Calculated properties

| Compound | Symmetry | System | Functional | Result |
|---|---|---|---|---|
| Hf$_{2}$Pt$_{2}$S$_{2}$SeTe$_{5}$ | #8 | - | DFT (r2SCAN) | calculated bandgap energy 0.00 eV |
| CoPtSi$_{4}$ | #123 | under 3 GPa | DFT-PBEsol | c-axis resistivity–mean free path product 18.45 10⁻¹⁶ Ω m² |